Computed values

When SnGe5 (space group Cm) (at 2 GPa) is calculated with DFT (r2SCAN), the average volume per atom is 24 A^3/atom. We ran revTPSS on PbBi2Te2Se2 (space group #10) ([100] axis strained uniaxially by +1.5%) and found that its electron band mass is 0.25 m_e. When ZnTaVO6 (space group #8) is calculated with M06-SX, the calculated band gap is 4.5 eV. We ran DFT (PBEsol) on NiWSb2 (space group #194) and found that its N(E) within ~0.2 eV of EF is 0.419 states/eV per atom, its arithmetic mean of the Voigt and Reuss shear moduli is 65.94 GPa, its VRH-averaged elastic modulus E is 171.8 GPa, its elastic stiffness c11 is 190.6 GPa, its elastic stiffness c12 is 102.1 GPa and its elastic stiffness c13 is 126.3 GPa. We ran DFT (PBEsol) on a sheet of CrS2 (remark: not the ground state) and found that its frequency of the lowest Γ-point optical mode (negative values denote imaginary frequencies) is 182.0 1/cm. When GdNi2P2 (space group I4/mmm) (+1.6% uniaxial strain along [100]) is calculated with hybrid DFT (HSE06), the N(E) within ~0.2 eV of EF is 0.224 states/eV per atom, the spin polarisation in the vicinity of the Fermi level is 4.40 % and the maximum site-projected spin moment is 6.888 Bohr magnetons. We ran PET-OMat-S (machine-learned potential) on TiVGe (space group #189) and found that its formation enthalpy is -0.5 eV per atom. We ran SCAN on Zr4TaN4 (space group #87) and found that its average volume per atom is 13 A^3/atom. When Sc2Pd6B (space group Fm-3m) is calculated with DFT (LDA), the formation enthalpy is -0.8 eV per atom. When VMoAlGe3 (space group Cm) is calculated with MACE-MPA-0 (machine-learned potential), the formation enthalpy is -0.2 eV per atom. We ran PBEsol+DMFT on ZrCo5 (space group #191) and found that its largest lasting magnetic moment of any d shell in the paramagnetic regime is 0.551 Bohr magnetons, its largest equal-time local magnetic moment of any d shell is 1.529 Bohr magnetons and its m*/m_band is 1.874. We ran BLYP on Mn5C2 (space group #15) (remark: doubtful: it includes the strain energy of another functional's geometry) and found that its formation enthalpy is 0.0 eV per atom.